{"formula": "(110)-oriented tetragonal Zr2Ti2VN5 surface", "sg": "I4mm, No. 107", "case": "6.5-Å-thick slab", "xc": "r²SCAN", "surface energy [J/m2]": 1.32}
{"formula": "Pd3S", "sg": "Cmcm", "case": "(100) surface, 11.0 Å film", "xc": "r2SCAN+SOC", "remark": "doubtful: it includes the strain energy of another functional's geometry", "surface energy [J/m2]": 1.38}
{"formula": "(001)-oriented monoclinic YP5 surface", "sg": "P21/m, No. 11", "case": "10.3-Å-thick slab", "xc": "LDA", "remark": "doubtful: it includes the strain energy of another functional's geometry", "surface energy [J/m2]": 1.52}
{"formula": "(10-10)-oriented hexagonal TiTaAl surface", "sg": "P63/mmc, No. 194", "case": "15.8-Å-thick slab", "xc": "r2SCAN+rVV10", "surface energy [J/m2]": 2.77}
{"formula": "(001)-oriented orthorhombic Pt6Ni5P surface", "sg": "Immm, No. 71", "case": "17.2-Å-thick slab", "xc": "HSE06", "remark": "doubtful: it includes the strain energy of another functional's geometry", "surface energy [J/m2]": 1.80}
{"formula": "La3Pt2Ge4", "sg": "C2/m", "case": "(010) surface, 4.3 Å film", "xc": "MACE-MPA-0 (machine-learned potential)", "surface energy [J/m2]": 0.99}
{"formula": "Pd4Cu5", "sg": "I4/mmm", "case": "(110) surface, 11.3 Å film", "xc": "r²SCAN", "surface energy [J/m2]": 1.71}
{"formula": "AgCd2AlO4", "sg": "I-42m", "case": "(100) surface, 5.1 Å film", "xc": "HSE06", "surface energy [J/m2]": 1.20}